Calculations on rhombohedral ZnCrF₆ (R-3, No. 148) with r²SCAN+U yield a net spin moment of 0.2 μ_B/atom.
With r2SCAN, we obtain for tetragonal K₃Cd₂In₂As₄ (I-4m2, No. 119) a net spin moment of 0.0 μ_B/atom.
With r2SCAN, we obtain for monoclinic Ag₂TaNbO₆ (C2/m, No. 12) a net spin moment of 0.0 μ_B/atom.
With r2SCAN, we obtain for trigonal ThAlSi₂ (P-3m1, No. 164) a net spin moment of 0.0 μ_B/atom.
With r2SCAN, we obtain for tetragonal Pt₃Ga (I4/mcm, No. 140) a net spin moment of 0.0 μ_B/atom.
Calculations on trigonal Hg₂AuSbF₆ (P312, No. 149) with r²SCAN+rVV10 yield a net spin moment of 0.0 μ_B/atom.
With r²SCAN+rVV10, we obtain for orthorhombic BaZnCl₄ (Pnna, No. 52) a net spin moment of 0.0 μ_B/atom.
With r2SCAN, we obtain for cubic PdGe₂ (Pa-3, No. 205) a net spin moment of 0.0 μ_B/atom.
Calculations on orthorhombic ZnTi₃Nb₂O₁₂ (Cmmm, No. 65) with r2SCAN yield a net spin moment of 0.0 μ_B/atom.
Calculations on cubic Sc₄H₇ (P-43m, No. 215) with r2SCAN yield a net spin moment of 0.0 μ_B/atom.
Calculations on cubic TiIrBi (F-43m, No. 216) with r²SCAN+D4 yield a net spin moment of 0.0 μ_B/atom.
With r2SCAN, we obtain for AuGaAl (P4/nmm) a net spin moment of 0.0 μ_B/atom.
With r2SCAN, we obtain for BaAg3CuS3 (Cmcm) a net spin moment of 0.0 μ_B/atom.
With r2SCAN, we obtain for rhombohedral TiGeO₃ (R-3, No. 148) a net spin moment of 0.0 μ_B/atom.
Calculations on triclinic RbCO₂N₆ (P-1, No. 2) with r²SCAN+rVV10 yield a net spin moment of 0.0 μ_B/atom.
Calculations on rhombohedral ThAg₂As₂ (R-3m, No. 166) with HSE06 yield a net spin moment of 0.0 μ_B/atom.
Calculations on SmCo2B2 (I4/mmm) with r2SCAN (remark: 4f moments left out) yield a net spin moment of 0.0 μ_B/atom.
Calculations on tetragonal Os₂Be (I4/mcm, No. 140) with PBEsol yield a net spin moment of 0.0 μ_B/atom.
Calculations on orthorhombic Na₂CuP (Cmcm, No. 63) with optB86b-vdW yield a net spin moment of 0.0 μ_B/atom.
Calculations on tetragonal MgPd₂H₂ (I4/mmm, No. 139) with r2SCAN yield a net spin moment of 0.0 μ_B/atom.
With PBEsol, we obtain for rhombohedral LaAgAl₂ (R-3m, No. 166) a net spin moment of 0.0 μ_B/atom.
With HSE06, we obtain for half-Heusler LiAlSi a net spin moment of 0.0 μ_B/atom.
Calculations on SrZnO2 (P4/mmm) with HSE06 yield a net spin moment of 0.0 μ_B/atom.
Calculations on monoclinic CuZnGeSi₂As₅ (Cm, No. 8) with HSE06 yield a net spin moment of 0.0 μ_B/atom.